Zr$_{8}$Zn$_{24}$H in P4/mmm, No. 123 by DFT-r2SCAN -> crystallographic density D$_{x}$ 7.25 g/cc, crystal binding energy relative to isolated atoms 2.80 eV/atom, electronic DOS g(E$_{F}$) 0.578 per eV per atom
SbAsO$_{4}$ in P2$_{1}$/m, No. 11 by r2SCAN+D4 -> crystallographic density D$_{x}$ 4.88 g/cc, formation energy ΔE$_{cp}$ relative to the most competing phases 26 meV atom⁻¹
NbS in P4/nmm by r2SCAN+rVV10 -> crystallographic density D$_{x}$ 6.59 g/cc, formation energy ΔE$_{cp}$ relative to the most competing phases 214 meV atom⁻¹, crystal binding energy relative to isolated atoms 5.88 eV/atom, electronic DOS g(E$_{F}$) 0.61 per eV per atom
V$_{2}$O$_{5}$ in P4/nmm, No. 129 by r2SCAN+U -> crystallographic density D$_{x}$ 3.32 g/cc, formation energy ΔE$_{cp}$ relative to the most competing phases -58 meV atom⁻¹; vs experiment: V2O5 (orthorhombic, Pmmn): density = 3.35 g/cm³ (theoretical density)
FeNi$_{24}$Ga$_{4}$Si$_{3}$ in Pm$\bar{3}$m, No. 221 by DFT-r2SCAN -> crystallographic density D$_{x}$ 8.79 g/cc, formation energy ΔE$_{cp}$ relative to the most competing phases 13 meV atom⁻¹, crystal binding energy relative to isolated atoms 4.74 eV/atom, electronic DOS g(E$_{F}$) 0.63 per eV per atom
Mn$_{5}$Ge$_{4}$O$_{18}$ in P$\bar{4}$2$_{1}$m, No. 113 by DFT-r2SCAN -> crystallographic density D$_{x}$ 5.68 g/cc, formation energy ΔE$_{cp}$ relative to the most competing phases 2 meV atom⁻¹, crystal binding energy relative to isolated atoms 4.99 eV/atom
Gd$_{8}$RhTa$_{7}$O$_{30}$(O$_{2}$) in C2, No. 5 by DFT-r2SCAN -> crystallographic density D$_{x}$ 8.60 g/cc, formation energy ΔE$_{cp}$ relative to the most competing phases 76 meV atom⁻¹, crystal binding energy relative to isolated atoms 7.09 eV/atom
BaSrBiTaO6 in Pc by DFT-r2SCAN -> crystallographic density D$_{x}$ 7.71 g/cc, formation energy ΔE$_{cp}$ relative to the most competing phases 33 meV atom⁻¹, crystal binding energy relative to isolated atoms 5.87 eV/atom